First-principles data

| Compound | Case | Functional | Remark | NQCC C_Q for ¹⁷O [MHz] |
|---|---|---|---|---|
| amorphous indium gallium zinc oxide with an atomic ratio of In:Ga:Zn = 2:1:2 | O atom (bonded to 1 In, 1 Ga and 1 Zn; 3.24 Å from the defect) at an O vacancy holding one H (charge -1; as H on metal; the missing O was bonded to 2 In, 1 Ga and 1 Zn; nearest metals Zn at 1.9 Å, In at 2.0 Å, In at 2.5 Å, Ga at 2.6 Å and Zn at 3.2 Å) | HSE06 on r2SCAN geometries | such values missed their lab check; a learned potential made the glass; metals trap two of the electrons, and in HSE06 such forms are almost never as stable as charge +1 | 3.45 |
| amorphous In-Zn-O with In:Zn = 2:1 | O atom (bonded to 3 In and 1 Zn; to 2 In and 1 Zn without the defect; 2.87 Å from the defect) at an O vacancy (charge +2; the missing O was bonded to 3 In and 1 Zn; nearest metals Zn at 1.9 Å, In at 2.1 Å, In at 2.4 Å, In at 2.9 Å and In at 3.3 Å) | HSE06 on r2SCAN geometries | such values missed their lab check; a learned potential made the glass; includes a lasting rearrangement of the glass; the sign means little, as η is near 1 | 2.15 |
| amorphous indium gallium zinc oxide with an atomic ratio of In:Ga:Zn = 5:1:6 | O atom (bonded to 2 In and 1 Ga; 1.63 Å from the defect) at an O vacancy holding two H (charge +2; as one H on metal and a hydroxyl; the missing O was bonded to 3 In; nearest metals In at 2.0 Å, In at 2.3 Å, In at 2.6 Å, In at 2.9 Å and In at 3.3 Å) | HSE06 on r2SCAN geometries | such values missed their lab check; a learned potential made the glass | 3.97 |
| amorphous form of InGaZnO4 | O atom (bonded to 1 In, 2 Ga and 1 Zn at 1.89 to 2.18 Å), pristine, quenched model 6 | LAK on r2SCAN geometries | such values missed their lab check; a learned potential made the glass | 2.08 |